crystal & space group & method & result \\
\hline
LiAl(SeO4)2 & C2/m & HSE06 hybrid DFT & theoretical minimum direct energy gap 5.32 eV \\
PtRh$_{11}$CrMo$_{3}$ & Amm2, No. 38 & r2SCAN meta-GGA & cell volume per atom 14.0 Å3/atom \\
ZrK$_{2}$Rb$_{2}$Po$_{4}$ & Pmmn, No. 59 & r2SCAN meta-GGA & calculated density 4.55 g/cc; energy relative to competing phases 4 meV atom⁻¹; cohesion energy 3.00 eV per atom \\
Rh$_{3}$BiS$_{6}$ & P2$_{1}$/c, No. 14 & r2SCAN+rVV10 & cell volume per atom 18.3 Å3/atom \\
AlOsY & Imma, No. 74 & r2SCAN meta-GGA & cell volume per atom 18.3 Å3/atom \\
Zn$_{5}$Pt$_{4}$Co & P4/m, No. 83 & r2SCAN meta-GGA & incompressibility 182 GPa \\
BeGa2GeN4 & I-4 & r2SCAN meta-GGA & cell volume per atom 10.2 Å3/atom \\
NbOF & P2/m, No. 10 & HSE06 hybrid DFT & formation energy from the elements -2.69 eV per atom \\